Computed values

c-BN, substitutional Sn on the B site (Sn_B), in the q = +1 charge state; HSE (remark: from a small supercell, whose images affect the defect strongly); nearest-neighbor Sn–N distance (4 N atoms): 1.87 Å; stretching force constant between tin and each of its 4 nearest nitrogen atoms: 30.8 eV/Å²